Calculated properties

In2AsP (space group P-4m2) | GGA-PBE (remark: doubtful) | Hill shear modulus: 22.57 GPa | VRH Young's modulus: 59.37 GPa | polycrystalline Poisson's ratio ν (Hill average): 0.316 | longitudinal sound velocity v_l (polycrystalline): 4.103 km s⁻¹ | v_t (polycrystal): 2.130 km s⁻¹ | Debye temperature from elastic constants: 233.7 K